First-principles data

compound  space group  method  VRH shear modulus G [GPa]  E_VRH [GPa]  highest Γ-point phonon frequency of the simulation cell [cm^-1]
WMo2O9  #164  PET-OMAD-S (machine-learned potential)  117.3  299.0  994.9